compound & system & theory & remark & result \\
\hline
bare Mo(110) & reaction [O]* + MoO2Cl2 → Cl* + [O]MoO2Cl* at a full inhibitor layer of acetic acid (bound by AcOH → C2H3O* + O* + ½ H2; 3.9 per nm²), 1.54 nm² cell & r²SCAN+rVV10 & an unconfirmed saddle & reacting Mo-O distance at the transition state 2.11 Å; reacting Mo-Cl distance at the transition state (shorter of two) 2.57 Å; reacting Mo-Cl distance at the transition state (longer of two) 3.48 Å \\
non-crystalline SiO₂ with 4.1 surface OH groups per square nanometer & reaction [C5H9O2]* + MoCl5 → Cl* + [C5H9O2]MoCl4 at a full inhibitor layer of pivalic acid (bound by tBuCOOH + OH* → C5H9O2* + H2O; 2.8 per nm²), supercell area of 1.45 nm² & r²SCAN+rVV10 & an unconfirmed saddle; one patch of a glass that a learned potential made; the slab has a lower form & reacting Mo-O distance at the transition state 3.59 Å; reacting Cl-Si distance at the transition state 2.23 Å; reacting Mo-Cl distance at the transition state 2.63 Å; reacting O-Si distance at the transition state 2.10 Å \\
bare Ru(0001) & reaction MoO2Cl2 → MoOCl2* + O* at a full inhibitor layer of acetic acid (bound by AcOH → C2H3O2* + ½ H2; 7.6 per nm²), 1.57 nm² cell & r²SCAN+rVV10 & the inhibitors move aside, over an unknown barrier & reacting Mo-O distance at the transition state 2.27 Å; reacting O-Ru distance at the transition state 2.05 Å \\
non-crystalline Al₂O₃ with 7.2 surface OH groups per square nanometer & reaction [CH3O3S]* + Mo(CO)6 → [CH3O3S]Mo(CO)5* + CO at a full inhibitor layer of methanesulfonic acid (bound by MeSO3H + OH* → CH3SO3* + H2O; 3.6 per nm²), supercell area of 1.11 nm² & r²SCAN+rVV10 & one patch of a glass that a learned potential made; the slab has a lower form & reacting Mo-O distance at the transition state 2.74 Å; reacting Mo-C distance at the transition state 2.93 Å \\
bare tungsten(110) & reaction [C2H5O]* + Mo(NtBu)2(NMe2)2 → NMe2* + [C2H5O]Mo(NtBu)2(NMe2) (Mo(NtBu)2(NMe2)2 = bis(tert-butylimido)bis(dimethylamido)molybdenum) at a full inhibitor layer of ethanol (bound by EtOH → C2H5O* + ½ H2; 6.7 per nm²), less one molecule per cell,, supercell area of 1.48 nm² & r²SCAN+rVV10 & an inhibitor lifts off the surface, over an unknown barrier; an unconfirmed saddle; the reference layer relaxed to a lower form & reacting Mo-O distance at the transition state 1.98 Å; reacting Mo-N distance at the transition state 2.84 Å; reacting N-W distance at the transition state 2.88 Å \\
amorphous Si3N4 with 4.3 NH2 and 4.3 NH per nm² & reaction [C5H7O2]* + MoO2Br2 → Br* + [C5H7O2]MoO2Br at a full inhibitor layer of acetylacetone (enol) (bound by Hacac + NH2* → C5H7O2* + NH3; 3.4 per nm²), 1.16 nm² cell & r²SCAN+rVV10 & one patch of a glass that a learned potential made; the slab has a lower form & reacting Mo-O distance at the transition state 2.46 Å; reacting Br-Si distance at the transition state 2.64 Å; reacting Mo-Br distance at the transition state 2.57 Å; reacting O-Si distance at the transition state 2.40 Å \\